crystal; case; theory; remark; isotropic component of the ¹⁷O hyperfine tensor [MHz]; smallest-magnitude ¹⁷O A-tensor principal component [MHz]; oxygen-17 principal hyperfine parameter A of intermediate magnitude [MHz]; ¹⁷O hyperfine principal value (largest in magnitude) [MHz]
amorphous Ga2O3; "O atom (neighbours Ga at 1.84 Å (which has 4 O), Ga at 1.92 Å (5 O), Ga at 1.98 Å (3 O); 3.33 Å from the defect) at an O vacancy holding one H (charge 0; as H on metal; the missing O was bonded to 3 Ga; nearest metals Ga at 1.7 Å, Ga at 2.5 Å, Ga at 2.7 Å, Ga at 3.2 Å and Ga at 3.7 Å)"; HSE06 on r2SCAN geometries; "not checked against measurements; a learned potential made the glass; this form is never the stable one in HSE06"; -93.0; -82.0; -82.0; -114